Calculated properties

Within HSE06 on r2SCAN geometries, an added cobalt atom in amorphous silicon oxycarbide with 9% C and no H (charge +1, Fermi level at mid-gap, mean over cells' lowest sites) (remark: not checked against measurements; the glass is a bond-switching model) is found to have a solution energy relative to an isolated Co atom of -1.65 eV.